DFT results

At the RPBE level, N at a vacancy of Ir near Ir on Al's site in Ir-Al compound IrAl [Pm-3m] (remark: not checked against measurements; may not be converged with the cell's size) shows a formation energy relative to that of interstitial N next to a vacancy of Al of -0.93 eV.